Computed values

- monolayer NbOBr2 in the NbOI2 structure, nonpolar phase at the polar phase's lattice constants, under +4% biaxial strain: PBEsol (remark: not checked against measurements) energy relative to the polar phase 296.05 meV per 8-atom cell